Computed values

1. monoclinic Ge2HfSi6Ti3 (P2): GGA-PBE cell length a 4.927 Å, b 8.461 Å, lattice parameter c 5.019 Å, density 5.790 g/cm^3, average nearest-neighbor distance 2.596 Å, interaxial angle β in the conventional cell 119.3 °